Simulation summary

| Formula | Space group | Theory | Atomic volume [A^3/atom] |
|---|---|---|---|
| AlSiO<sub>3</sub> | P-31m | vdW-DF2 | 11.5 |
| SnZn<sub>5</sub>Te<sub>6</sub> | P3m1 | DFT-PBEsol | 30.1 |